Calculated properties

Crystal & Symmetry & Functional & Result \\
\hline
KLuO2 & R-3m & r²SCAN & electron mass (in the ab plane) 0.63 m_e; electron mass (along c) 0.65 m_e \\
Fe4O5F3 & P1 & r2SCAN+U & electron mass (at 22° from the normal to the ac plane) 1.2 m_e; electron mass (at 27° from [11−1]) 1.4 m_e; electron mass (at 8° from [101]) 8.0 m_e \\
triclinic In2F3 & P-1, triclinic & r²SCAN & electron mass (at 14° from the normal to the ac plane) 0.11 m_e; electron mass (at 18° from [101]) 0.61 m_e; electron mass (at 9° from a) 0.82 m_e \\
orthorhombic GeO2 & Ama2, orthorhombic & r²SCAN & electron mass (along a) 0.49 m_e; electron mass (along b) 0.49 m_e; electron mass (along c) 0.53 m_e \\
monoclinic CsGaUS4 & P21/m, monoclinic & r2SCAN+rVV10 & electron mass (along b) 2.1 m_e; electron mass (at 15° from the normal to the bc plane) 15 m_e; electron mass (at 15° from c) 45 m_e \\
monoclinic Tl2Ag2NpSe4 & C2/m, monoclinic & r2SCAN+rVV10 & electron mass (along b) 2.9 m_e; electron mass (at 23° from [101]) 3.0 m_e; electron mass (at 15° from [10−1]) 6.0 m_e \\
triclinic Na4HfO4 & P-1, triclinic & r²SCAN & electron mass (at 21° from [11−1]) 0.49 m_e; electron mass (at 15° from [1−10]) 0.50 m_e; electron mass (at 17° from c) 0.58 m_e \\
orthorhombic NaLuCl4 & Pbcn, orthorhombic & r2SCAN+rVV10 & electron mass (along c) 0.95 m_e; electron mass (along a) 4.1 m_e; electron mass (along b) 8.7 m_e \\
triclinic FeTi4(PO4)6 & P-1, triclinic & r2SCAN+U & electron mass (at 32° from b) 25 m_e; electron mass (at 32° from the normal to the ab plane) 27 m_e; electron mass (at 30° from a) 34 m_e \\
AuSbS3 & P21/c & r2SCAN+rVV10 & electron mass (at 11° from the normal to the bc plane) 0.19 m_e; electron mass (at 11° from c) 0.89 m_e; electron mass (along b) 1.0 m_e \\
monoclinic BaS4O13 & C2/c, monoclinic & r²SCAN & electron mass (along b) 0.77 m_e; electron mass (at 30° from the normal to the bc plane) 0.80 m_e; electron mass (at 30° from c) 1.1 m_e \\
FeAlO(PO4) & P21/c & r2SCAN+U & electron mass (at 9° from c) 0.92 m_e; electron mass (along b) 1.1 m_e; electron mass (at 9° from the normal to the bc plane) 1.3 m_e \\
tetragonal AgMg2AlSe4 & I-42m, tetragonal & r2SCAN+rVV10 & electron mass (in the ab plane) 0.20 m_e; electron mass (along c) 0.20 m_e \\
SrRuO3 & P63mc & r²SCAN & electron mass (in the ab plane) 4.0 m_e; electron mass (along c) 1.6 m_e \\
Ca2Cu(PO4)2 & P-1 & r²SCAN & electron mass (at 2° from a) 7.0 m_e; electron mass (at 16° from the normal to the ac plane) 38 m_e \\
monoclinic YFeF6 & C2/m, monoclinic & r2SCAN+U+rVV10 & electron mass (along a) 42 m_e \\